Sr3Al2N4 (Pnna), interstitial H by the study of a defect (r²SCAN+rVV10, against HSE06's band edges) => defect formation enthalpy at mid-gap E<sub>F</sub> under the growth conditions most favourable to the defect 0.55 eV
ScVC<sub>2</sub> (No. 166) by DFT-r2SCAN => calculated density 4.77 g/cm³, energy relative to competing phases 81 meV atom⁻¹, atomisation energy per atom 6.55 eV atom⁻¹, total DOS at the Fermi energy 0.18 per eV per atom
Sc<sub>2</sub>Te (No. 62) by DFT-r2SCAN => E<sub>form</sub> of the lowest-energy stoichiometric antisite pair 2.80 eV
HgCd<sub>4</sub>S<sub>5</sub> (No. 82), Vac<sub>S</sub><sup>×</sup> by DFT-HSE06 => net moment change per monovacancy (ΔM<sub>vac</sub>) 0.00 μB
Zn32CTe24Se8 (Cmm2), no spin by r²SCAN+rVV10 => calculated density 5.60 g/cm³, atomisation energy per atom 2.71 eV atom⁻¹
NiRhGa (No. 164) by DFT-r2SCAN => calculated density 10.11 g/cm³, energy relative to competing phases 62 meV atom⁻¹, atomisation energy per atom 4.72 eV atom⁻¹, total DOS at the Fermi energy 0.43 per eV per atom
CaBe2Ge2-type LaNi<sub>2</sub>As<sub>2</sub>, (112)-oriented surface, slab: large by RPBE => RPBE ΔE<sub>ads</sub>(*C) 2.48 eV, RPBE ΔE<sub>ads</sub>(*O) -0.20 eV, RPBE adsorption energy of C relative to that of O 2.68 eV
Pb<sub>2</sub>TeS (No. 166) by r²SCAN+rVV10 => magnetic moment 0.00 μB per atom
Ge<sub>3</sub>SiO<sub>8</sub> (No. 154) by DFT-r2SCAN => computed band gap 4.61 eV
Ag<sub>2</sub>HgGeTe<sub>4</sub> (No. 82) by r²SCAN+rVV10 => formation energy per atom -0.09 eV atom⁻¹
DyPdIn<sub>5</sub> (No. 123), (113)-oriented surface by DFT-r2SCAN => surface formation energy 0.81 J m-2
BaNi<sub>12</sub>B<sub>6</sub> (No. 166), Be<sub>i</sub> by DFT-r2SCAN => E<sub>b</sub> of one added Be atom -1.05 eV, volume change on inserting one Be atom 11.2 Å3, Δμ<sub>tot</sub> of the cell upon incorporation of a single Be atom 0.00 μB
hexagonal Bi<sub>2</sub>Ge<sub>2</sub>Te<sub>5</sub> (No. 164), (0001)-oriented surface by r²SCAN+rVV10 => E<sub>vac</sub> − E<sub>VBM</sub> 5.20 eV
Pt<sub>5</sub>Cu<sub>6</sub> (No. 1) by DFT-r2SCAN => cell volume per atom 13.4 Å³/atom
Ag<sub>2</sub>TeBr<sub>6</sub> (No. 14) by r²SCAN+rVV10 => formation energy per atom -0.40 eV atom⁻¹
Rb<sub>2</sub>CuVS<sub>4</sub> (No. 70) by DD-RSH-CAM with spin-orbit coupling => computed energy by which the lowest direct gap exceeds the band gap with the DD-RSH-CAM functional 0.27 eV
Mo4Ni2N (Fd-3m) by DFT-r2SCAN => modulus of rigidity (G) 122 GPa, Young's modulus (Y) 323 GPa
GaAl<sub>3</sub>As<sub>4</sub> (No. 215) by DFT-r2SCAN => formation energy per atom -0.58 eV atom⁻¹
Mg<sub>2</sub>GeN<sub>2</sub> (No. 135) by DFT-PBEsol => calculated density 4.19 g/cm³, energy relative to competing phases 100 meV atom⁻¹, total DOS at the Fermi energy 0.03 per eV per atom
TlY<sub>3</sub>N<sub>2</sub> (No. 194) by DFT-r2SCAN => E<sub>form</sub> of the lowest-energy stoichiometric antisite pair 4.15 eV
SiO2 (Ibam), Fe on Si's site by the study of a defect (r²SCAN, along one configuration coordinate) => full width at half maximum of the defect emission at room temperature 0.85 eV, Huang–Rhys parameter S of the defect center 11.4
YSb<sub>3</sub>Te<sub>6</sub> (No. 166), no spin by r²SCAN+rVV10 => formation energy per atom -0.50 eV atom⁻¹
Sc2SbS (Pnma) by DFT-r2SCAN => magnetic moment 0.00 μB per atom
1T-PtSe2 (P-3m1) by r²SCAN+rVV10 => bulk elastic modulus 46 GPa
CdSnAsP (No. 24), (001)-oriented surface by HSE06, as a correction to r²SCAN+rVV10 (remark: about 0.5 eV less on a face of like energy) => HSE06 depth of the valence band maximum below the vacuum level 5.30 eV, electron affinity χ of the lowest-energy surface calculated with HSE06 4.39 eV
Sb(TeO3)Cl (Pnma) by the RPA on parting layers (on PBEsol's orbitals, with r²SCAN+D4's spacing and relaxation) => RPA exfoliation energy 31.2 meV Å⁻²
NaCuZrSe<sub>3</sub> (No. 63) by DFT-r2SCAN => calculated density 5.20 g/cm³, energy relative to competing phases 8 meV atom⁻¹, atomisation energy per atom 4.29 eV atom⁻¹
Pb<sub>8</sub>CrZr<sub>7</sub>O<sub>24</sub> (No. 221) by r²SCANh => computed band gap 1.65 eV
La<sub>7</sub>TeI<sub>12</sub> (No. 148) by r²SCAN+rVV10 => magnetic moment 0.00 μB per atom
TiSn<sub>2</sub>O<sub>4</sub> (No. 135) by r²SCAN+rVV10 => formation energy per atom -2.27 eV atom⁻¹
La<sub>2</sub>Ni<sub>2</sub>Ge (No. 71) by DFT-r2SCAN => formation energy per atom -0.54 eV atom⁻¹
ZnGaAlSe4 (I-4), (121) surface by DFT-r2SCAN => surface formation energy 0.56 J m-2